Q: What does DFT-HSE06 give for Cd6TeSe5 [Cm, no. 8]?
A: The calculated band gap is 1.2 eV.

Task: estimate the DD-r²SCANH result for RaTiO3 [Pm-3m, no. 221] (keeping the RaHfO3 lattice).
Answer: calculated band gap 3.0 eV

Task: estimate the optB88-vdW result for Y2CoNiIn4 [Amm2, no. 38].
Answer: calculated band gap 0.0 eV

Q: What does r²SCAN+D3(BJ) give for InGa3Te3S [P3m1] (at 1 GPa)?
A: The calculated band gap is 0.7 eV.

Task: estimate the optB88-vdW result for ScAl5N6 [P3m1, no. 156] (+3% (0001) biaxial strain, out-of-plane dimension fixed).
Answer: calculated band gap 2.9 eV

Q: What does HISS give for PNO2Cl6 [C2/m, no. 12]?
A: The calculated band gap is 3.0 eV.

Task: estimate the TASK result for KAgO2 [C2/c, no. 15] (under biaxial strain of +0.5% in the (001) plane).
Answer: calculated band gap 1.7 eV

Q: What does r²SCAN+D3(BJ) give for ordered RbSr0.5Ca0.5As [P-4m2, no. 115]?
A: The calculated band gap is 1.5 eV.

Q: What does DFT-HSE06 give for BaCu2Ni [R3m, no. 160]?
A: The calculated band gap is 0.0 eV.

Q: What does PBEsol0 give for Cu2CaCl4 [P-42m, no. 111]?
A: The calculated band gap is 4.0 eV.

Task: estimate the DFT-r2SCAN result for SrAuSF [P4/nmm, no. 129].
Answer: calculated band gap 0.7 eV

Task: estimate the DFT-HSE06 result for BaAu2SnTe4 [I222, no. 23].
Answer: calculated band gap 0.9 eV